Computed values

- amorphous SiO2 surface bearing 4.1 OH groups per nm², bis(ethylbenzene)molybdenum adsorbed on a full inhibitor layer of (dimethylamino)trimethylsilane (bound by SiMe3(NMe2) + H* → SiC3H9* + C2H7N; 2.8 per nm²), less one molecule per cell,, 1.45 nm² cell: transition-state theory on rev-vdW-DF2//r2SCAN+rVV10 (remark: not checked against measurements; one patch of a glass that a learned potential made; the slab has a lower form; with estimated vibrations) Arrhenius activation energy of molecular desorption at 250 °C 0.66 eV, log10(k_des/s⁻¹) for molecular desorption at 150 °C 10.5, log10(k_des/s⁻¹) for molecular desorption at 250 °C 12.1, log10(k_des/s⁻¹) for molecular desorption at 350 °C 13.1